Task: estimate the DFT (r2SCAN) result for interstitial O in non-crystalline Ga-Zn oxide of metal ratio Ga:Zn = 1:1 (at a site where it rests at charge 0 as a peroxide ion, with O bonded to Ga at 1.98 Å, Zn at 2.15 Å, and O bonded to Ga at 1.92 Å, Zn at 1.98 Å, Zn at 2.15 Å) (remark: a learned potential made the glass; not checked against measurements, and a related check on crystals missed; a single hole may be bound too weakly; one site in one model).
Answer: effective correlation energy U -0.15 eV

Q: What does DD-r2SCAN give for a Mo_{Zr} center in monoclinic O₂Zr (M_tot = 1 μ_B at q = +1, M_tot = 2 μ_B at q = 0) (remark: the host also self-traps holes; such values missed their lab check)?
A: The vertical emission energy if radiative (hole capture at charge 0) is 1.89 eV and the vertical photoionization energy (hole release from charge +1) is 3.99 eV.

Task: estimate the r2SCAN+rVV10//rev-vdW-DF2 result for bond scission in adsorbed SiH₃I yielding SiH₂I* + H* on the Si/Ti-terminated (131) plane of the C54 polymorph of TiSi₂ (Miller indices for a < b < c) (remark: not checked against measurements).
Answer: reaction energy (each species adsorbed separately) -0.42 eV

Task: estimate the RPBE//rev-vdW-DF2 result for the reaction Ti(N(CH3)2)2Cl2* + AlI2* → Ti(N(CH3)2)2Cl* + AlClI2* on Al-terminated γ-TiAl(110) (remark: this method puts whole depositions too far uphill).
Answer: reaction energy (each species adsorbed separately) -0.03 eV

Task: estimate the r2SCAN-D4/SMD//B3LYP-D4 result for the Si-N cleavage reaction in the SiN_x wet etch by aqueous H₂SO₄ (model cluster Si(NH₂)₂F-NHSiH₃) (3 further explicit waters, etchant at 1 mol/L, its parts already together, a second alternative to the lowest path found, associative path) (remark: this method missed its lab check; the vibrations don't confirm a saddle; ωB97M-V's Si-N barriers are far below those from measured etch rates).
Answer: Gibbs energy barrier at 25 °C (largest rise from the reactants or any minimum reached first) 33.9 kJ/mol

Task: estimate the scalar-relativistic MP2 result for a pair of neutral Na and V atoms in vacuum (spin treatment: unrestricted, state: lowest found) (remark: unlike r2SCAN's).
Answer: net number of unpaired spins (0.9 Å apart) 0.00

Q: What does r2SCAN+rVV10 give for free-standing α-Al₂O₃ in the corundum structure (R3̄c, (011̄2) slab, thickness = 8 cation layers) (indexed using lattice constants 4.8 × 4.8 × 13.0 Å, uncoated, variable-cell relaxation in plane, as-cut area basis) (remark: not checked against measurements)?
A: The mean bond length in cation layer 1 (counted from the surface, mean of both faces) is 1.850 Å, the mean bond length in cation layer 2 (counted from the surface, mean of both faces) is 1.909 Å, the mean bond length in cation layer 3 (counted from the surface, mean of both faces) is 1.890 Å and the mean bond length in cation layer 4 (counted from the surface, mean of both faces) is 1.898 Å.

Task: estimate the scalar-relativistic r2SCAN result for a pair of neutral Xe and Lu atoms in vacuum (lowest state found, positive when the dipole vector (− to +) points toward Lu).
Answer: dipole moment (2.6 Å apart) -2.95 D, dipole moment (2.8 Å apart) -2.66 D, dipole moment (3 Å apart) -2.27 D, dipole moment (3.25 Å apart) -1.74 D, dipole moment (3.5 Å apart) -1.26 D and dipole moment (3.75 Å apart) -0.85 D